PBE+D3(BJ) predicts that trigonal W2Mo2Se5Te3 (P3m1) (remark: doubtful: the gap is so narrow that the bands may be inverted) has an electron effective mass of 0.66 m_e.
LDA gives WMoS2Se2 (Pm) (remark: doubtful) an electron effective mass of 0.53 m_e.
TPSS predicts that monoclinic YNbO4 (P21) (-3% biaxial (001) strain at constant perpendicular cell length) (remark: doubtful) has an electron effective mass of 1.31 m_e.
PBEsol gives Ba2LiScO4 (P4/mmm) (+1% biaxial strain in the (001) plane) an electron effective mass of 0.50 m_e.
PBEsol gives tetragonal Na4BN2Cl (P4/mmm) (keeping the Ag4BN2Cl lattice) an electron effective mass of 0.61 m_e.
PBEsol predicts that tetragonal LaYAl2O6 (I-42m) (uniaxial strain ∥ [001]: -4.5%) has an electron effective mass of 0.62 m_e.
PBE predicts that tetragonal LaYGa2O6 (P4/mmm) has an electron effective mass of 0.58 m_e.
PBEsol predicts that monoclinic Ga3AlSbPAs2 (Pm) ((001) biaxial strain, ε = +0.75%) (remark: doubtful) has an electron effective mass of 0.15 m_e.
PBEsol predicts that Mg2Cd3Zn3O8 (P3m1) (remark: doubtful: the gap is so narrow that the bands may be inverted) has an electron effective mass of 0.12 m_e.
rVV10 predicts that beta-MgCl2 (+1.5% biaxial (0001) strain at constant perpendicular cell length) has an electron effective mass of 0.36 m_e.
LDA gives orthorhombic GeF2 (P212121) (uniaxial strain ∥ [001]: +4.5%) an electron effective mass of 1.15 m_e.
RPBE predicts that a sheet of WMoTe4 (biaxially strained in plane by -0.8%) has an electron effective mass of 0.43 m_e.
LDA predicts that orthorhombic Sb2CO5 (Imm2) has an electron effective mass of 0.54 m_e.
r²SCAN predicts that tetragonal LiBSiSe4 (I-4) (remark: doubtful) has an electron effective mass of 0.50 m_e.
PBE+D3 gives In2SeS (P-3m1) an electron effective mass of 0.09 m_e.
PBEsol predicts that Pb2ZrSnO6 (R3m) has an electron effective mass of 0.35 m_e.
PBEsol gives tetragonal Ba3PbHf2O9 (P4/mmm) an electron effective mass of 0.33 m_e.
PBEsol gives orthorhombic HfSnGe2O8 (Cmmm) an electron effective mass of 0.28 m_e.
In experiments on unstrained Bi2Te3 (tetradymite, R-3m), the electron mass is 0.58 m_e (density-of-states). MS2 predicts that rhombohedral Bi2Te3 (R-3m) (+1.5% biaxial (0001) strain at constant perpendicular cell length) (remark: doubtful: the gap is so narrow that the bands may be inverted) has an electron effective mass of 0.09 m_e.
When Si3N4 (amorphous) is measured, the electron mass is 0.5 m_e (film, approximate value). PBEsol gives alpha-Si3N4 (P31c) (+3% biaxial (11-20) strain at constant perpendicular cell length) an electron effective mass of 0.40 m_e.
mBJ predicts that monoclinic YTaO4 (P21) (+3.38% shear, axes [001] and [010]) has an electron effective mass of 1.72 m_e.
PBEsol+D3(BJ) predicts that orthorhombic MgZnCl4 (Cmmm) has an electron effective mass of 0.37 m_e.
revTPSS gives monoclinic Mg3Sc2N4 (C2/c) (keeping the Mg3Al2N4 lattice) an electron effective mass of 0.53 m_e.
PBE gives PbAl2ZrO6 (P-3m1) an electron effective mass of 1.47 m_e.